Computed values

## tetragonal WSi2 (tungsten disilicide) in I4/mmm, No. 139, off-stoichiometric, +0.2 at.% Si
r2SCAN + dilute-defect thermodynamics results
remark: this method missed its lab check on diffusion in compounds; a lower path may exist; may not be converged with the cell's size
effective activation energy at 300 °C of diffusion by the Si antisite-vacancy pair, formation plus migration (along c): 7.58 eV
effective activation energy at 300 °C of diffusion by the W interstitial, formation plus migration (along c): 14.85 eV